{"compound": "In3Al3N4P2", "space_group": "P3m1", "method": "PBE+D3", "density of states N(E) averaged over approximately EF ± 0.4 eV [states/eV per atom]": 0.089}
{"compound": "TaMoS2Se2", "space_group": "P-6m2", "system": "substitutional Fe impurity at the Ta site (Fe_Ta), 1 out of 4", "method": "r2SCAN+rVV10", "density of states N(E) averaged over approximately EF ± 0.4 eV [states/eV per atom]": 0.243}
{"compound": "ZrSeTe", "system": "substitutional Y impurity at the Zr site (Y_Zr) in a sheet, doped with 8.33% yttrium", "method": "PBEsol", "density of states N(E) averaged over approximately EF ± 0.4 eV [states/eV per atom]": 0.209}
{"compound": "SrCaRu2O6", "space_group": "Amm2", "system": "neutral O vacancy defect (Vac_O) (site 4 of 4), calculated in a cell of 30 atoms", "method": "PBE", "density of states N(E) averaged over approximately EF ± 0.4 eV [states/eV per atom]": 0.664}
{"compound": "Al4Zr2C5", "space_group": "R-3m", "system": "neutral Al vacancy defect (Vac_Al) (site 1 of 2), calculated in a cell of 44 atoms", "method": "r²SCAN", "density of states N(E) averaged over approximately EF ± 0.4 eV [states/eV per atom]": 0.097}
{"compound": "B1 niobium carbide", "method": "PBE", "density of states N(E) averaged over approximately EF ± 0.4 eV [states/eV per atom]": 0.364}
{"compound": "Ru2Al3", "space_group": "I4/mmm", "method": "LDA", "density of states N(E) averaged over approximately EF ± 0.4 eV [states/eV per atom]": 0.321}
{"compound": "TaNbN2", "space_group": "Pmm2", "system": "O substituting for N (next to 4 Nb and 2 Ta), 1 in 16", "method": "PBEsol", "remark": "doubtful: the average over energy may be far from the value at the Fermi level itself, and can even change the other way", "density of states N(E) averaged over approximately EF ± 0.4 eV [states/eV per atom]": 0.083}
{"compound": "TaMoSe4", "space_group": "P-6m2", "method": "PBE+D3(BJ)", "density of states N(E) averaged over approximately EF ± 0.4 eV [states/eV per atom]": 0.367}
{"compound": "AuCuSn2", "space_group": "P-3m1", "system": "Hg substituting for Au, 25% Hg", "method": "PBE", "remark": "doubtful: differences from other cells or methods may come from unequal k-meshes, smearings or other settings", "density of states N(E) averaged over approximately EF ± 0.4 eV [states/eV per atom]": 0.360}
{"compound": "Ge2Ga2Te5", "space_group": "P-3m1", "method": "rVV10", "density of states N(E) averaged over approximately EF ± 0.4 eV [states/eV per atom]": 0.470}
{"compound": "Si2CGe", "space_group": "R3m", "system": "+0.5% biaxial strain in the (0001) plane, indexed on the ordered cell", "method": "vdW-DF-C09", "density of states N(E) averaged over approximately EF ± 0.4 eV [states/eV per atom]": 0.196}
{"compound": "In2Al4N5P", "space_group": "P3m1", "method": "PBEsol", "density of states N(E) averaged over approximately EF ± 0.4 eV [states/eV per atom]": 0.046}
{"compound": "CoNiCu", "space_group": "P3m1", "method": "PBEsol", "density of states N(E) averaged over approximately EF ± 0.4 eV [states/eV per atom]": 1.066, "spin polarisation in the vicinity of the Fermi level [%]": -62.58, "largest atomic spin magnetic moment [Bohr magnetons]": 1.585}
{"compound": "Pt4GeSi3", "space_group": "Pm", "method": "WC", "density of states N(E) averaged over approximately EF ± 0.4 eV [states/eV per atom]": 0.264}
{"compound": "zinc-blende SnGe", "method": "r2SCAN+SOC", "density of states N(E) averaged over approximately EF ± 0.4 eV [states/eV per atom]": 0.035}
{"compound": "TiCo2NiSi2", "space_group": "Pmc21", "system": "substitutional Al impurity at the Si site (Al_Si) (next to 5 Co, 3 Ni, 2 Si and 2 Ti), doped with 25% aluminum", "method": "WC", "density of states N(E) averaged over approximately EF ± 0.4 eV [states/eV per atom]": 0.667}
{"compound": "BaCaMg8Y2", "space_group": "P3m1", "method": "WC", "density of states N(E) averaged over approximately EF ± 0.4 eV [states/eV per atom]": 0.879, "alloy formation enthalpy from the P-6m2 parent compounds CaMg4Y and BaMg4Y [meV/atom]": 2.667}
{"compound": "Pd2Te2SeS", "space_group": "P3m1", "system": "neutral Pd vacancy defect (Vac_Pd) (next to 6 Te), calculated in a cell of 36 atoms", "method": "PBE+D3(BJ)", "density of states N(E) averaged over approximately EF ± 0.4 eV [states/eV per atom]": 0.476}
{"compound": "rock-salt HfC", "space_group": "Fm-3m", "method": "PBE", "density of states N(E) averaged over approximately EF ± 0.4 eV [states/eV per atom]": 0.145}
{"compound": "oP10-iron tetraboride", "method": "LDA", "density of states N(E) averaged over approximately EF ± 0.4 eV [states/eV per atom]": 0.370}
{"compound": "KBi2", "space_group": "Fd-3m", "system": "Sb substituting for Bi, 1 in 16", "method": "r²SCAN", "remark": "doubtful: the k-mesh, or the interpolation on it, may be too coarse", "density of states N(E) averaged over approximately EF ± 0.4 eV [states/eV per atom]": 0.268}
{"compound": "TiPdGe", "space_group": "P31m", "system": "neutral Pd-on-Ge antisite (next to 6 Pd and 3 Ti), 27-atom cell", "method": "PBE+rVV10L", "density of states N(E) averaged over approximately EF ± 0.4 eV [states/eV per atom]": 0.692}
{"compound": "Ga2InAsSb2", "space_group": "P3m1", "system": "Te substituting for Sb (next to 1 Ga and 3 In), 1 in 8", "method": "r²SCAN", "density of states N(E) averaged over approximately EF ± 0.4 eV [states/eV per atom]": 0.119}
{"compound": "titanium monosilicide (TiSi)", "space_group": "Cmmm", "method": "LDA", "density of states N(E) averaged over approximately EF ± 0.4 eV [states/eV per atom]": 0.593}
{"compound": "VSi3C4", "space_group": "P3m1", "system": "neutral C vacancy defect (Va_C) (site 2 of 4), calculated in a cell of 32 atoms", "method": "r²SCAN", "density of states N(E) averaged over approximately EF ± 0.4 eV [states/eV per atom]": 0.171, "spin polarisation in the vicinity of the Fermi level [%]": 45.24, "total magnetization of the cell [Bohr magnetons]": 4.447, "largest atomic spin magnetic moment [Bohr magnetons]": 1.581}
{"compound": "TaMoC2", "space_group": "P-6m2", "system": "substitutional Nb impurity at the Ta site (Nb_Ta), doped with 25% niobium", "method": "PBEsol", "density of states N(E) averaged over approximately EF ± 0.4 eV [states/eV per atom]": 0.491}
{"compound": "In4NSb3", "space_group": "P-4m2", "system": "Cd substituting for In (next to 2 N), 6.25% Cd", "method": "revPBE", "density of states N(E) averaged over approximately EF ± 0.4 eV [states/eV per atom]": 0.245}
{"compound": "RuNiAl4", "space_group": "R-3m", "system": "Cu substituting for Ru, 1 in 4", "method": "PBEsol", "density of states N(E) averaged over approximately EF ± 0.4 eV [states/eV per atom]": 0.458}
{"compound": "Ni4MgMnSn2", "space_group": "P4/mmm", "method": "PBEsol", "density of states N(E) averaged over approximately EF ± 0.4 eV [states/eV per atom]": 0.586, "spin polarisation in the vicinity of the Fermi level [%]": -13.13, "largest atomic spin magnetic moment [Bohr magnetons]": 3.502}
{"compound": "Sn3SiGe2C2", "space_group": "Cmm2", "method": "PBE+D3(BJ)", "density of states N(E) averaged over approximately EF ± 0.4 eV [states/eV per atom]": 0.276}
{"compound": "ZrV2CN2", "space_group": "P3m1", "system": "substitutional S impurity at the N site (S_N) (next to 3 V and 3 Zr), doped with 25% sulfur", "method": "optB88-vdW", "density of states N(E) averaged over approximately EF ± 0.4 eV [states/eV per atom]": 0.673}